Calculated properties

(111) slab in vacuum with 5 cation layers cleaved from bulk cubic HfO₂ (space group P4̄3m), both faces clean, not allowed to lower its symmetry by r²SCAN on r²SCAN+rVV10 geometries (remark: not checked against measurements) -> bulk energy of the parent phase with respect to monoclinic P21/c bulk 176.4 meV per cation